At the r2SCAN level, NbMnFeGa in F4̄3m shows a net magnetization of 1.26 μ_B/atom.
According to r2SCAN, Ti₅Mn₄Ru in P4/mmm has a logarithmic volume derivative of the magnetic moment of 5.53 and a bulk modulus of elasticity of 88.5 GPa.